CdSiAsP (Cc, monoclinic), carriers: holes
functional: HSE06 without spin-orbit coupling, averaged at 300 K, over all directions
mean hole mass in HSE06 without spin-orbit coupling: 0.326 mₑ